Simulation summary

Lu2BiSbO6 (R3, #146), under biaxial strain of +1% in the (0001) plane, other dimensions fixed; PBEsol; static dielectric constant κ 14
Al4CO4 (Cmc21, #36), +2% uniaxial strain parallel to [010]; r²SCAN+D3(BJ)-ATM; static dielectric constant κ 6
beta-Si3N4, [0001], [1-100] shear strain component = +1.12%; r2SCAN; static dielectric constant κ 8; vs experimental value: unstrained Si3N4 (β, P63/m): static permittivity = 7.9 (ceramic, 298 K)
CdSbS2Br (C2/m, #12); r2SCAN; static dielectric constant κ 35
rubidium cadmium hydride Rb3CdH5 (I4/mcm, #140), biaxial ε∥ = +2.4%, (001) plane; r2SCAN; static dielectric constant κ 9
SrGa2S2Se2 (Cccm, #66); PBEsol; static dielectric constant κ 10
HfTi3O8 (Pm); PBEsol; static dielectric constant κ 13
magnesium titanium oxide Mg2TiO4 (P-3m1, #164), [1-100], [0001] shear strain component = +4.5%; r2SCAN; static dielectric constant κ 10; vs experimental value: unstrained Mg2TiO4 (Fd-3m): static permittivity = 16 (ceramic)
AgPN2 (I-42d, #122), 16 GPa; BLYP; static dielectric constant κ 11
ordered Mg2In0.5Ga0.5AsN4 (Pm, #6), lattice fixed to that of Mg4InGaSb2N8; PBEsol; static dielectric constant κ 11
titanium palladium platinum germanide Ti2PdPtGe2 (P-4m2, #115); r2SCAN (remark: doubtful); static dielectric constant κ 24
GeGa2O4 (Ama2, #40); PBEsol; static dielectric constant κ 11
zinc indium gallium oxide Zn4InGaO7 (P63/mmc, #194), +3% [1-100] uniaxial strain, lateral dimensions fixed; r2SCAN; static dielectric constant κ 11
K2ScSbS4 (P2/m, #10); PBEsol; static dielectric constant κ 25
RbMgH2F (P4/mmm, #123); PBEsol+D3(BJ)-ATM; static dielectric constant κ 8
ordered Mg0.25Cd0.25Zn0.5S (R3m, #160); PBEsol; static dielectric constant κ 9
Ba2MgS2Br2 (I4/mmm, #139); PBEsol; static dielectric constant κ 14
calcium vanadium oxide Ca2V2O7 (P-1, #2), -1.5% uniaxial strain parallel to [010]; PBEsol; static dielectric constant κ 14
rubidium magnesium chloride Rb2MgCl4 (I4/mmm, #139); r2SCAN; static dielectric constant κ 7
zinc hafnium nitride ZnHfN2 (I-42d, #122); PBEsol; static dielectric constant κ 12
barium gallium tantalum oxide Ba2GaTaO6 (Fm-3m, #225); PBEsol; static dielectric constant κ 28
BeCdZn2S4 (R3m); r2SCAN; static dielectric constant κ 9
SnGe3S2Se2 (R3m); r2SCAN (remark: doubtful: it relaxed to a cell whose proportions differ from the given one's by over 8%); static dielectric constant κ 37
cubic CaGeO3 perovskite; r²SCAN+D3(BJ); static dielectric constant κ 35; vs experimental value: CaGeO3 (phase not stated): static permittivity = 8.9 (ceramic, at 10 GHz)
lanthanum tungsten nitride La2WN4 (Fddd, #70); r²SCAN+D3(BJ); static dielectric constant κ 20
strontium scandium zirconium oxide SrSc2ZrO6 (P-3m1, #164); PBEsol; static dielectric constant κ 20
CsAgMgTe2 (I-4m2), +3% uniaxial strain along [100], other dimensions held; PBEsol; static dielectric constant κ 11
K3ClBr2 (P-3m1, #164), 0.5 GPa; PBEsol; static dielectric constant κ 5
Na2CdGeSe4 (I-4); r2SCAN; static dielectric constant κ 9
ZnCN2 (I-42d, #122); r2SCAN; static dielectric constant κ 7
ordered Rb0.8K0.2H (R-3m, #166), biaxial ε∥ = -2%, (0001) plane; r2SCAN; static dielectric constant κ 7
Rb2AuCuSe2 (C2/m), -2% uniaxial strain along [001]; PBEsol; static dielectric constant κ 9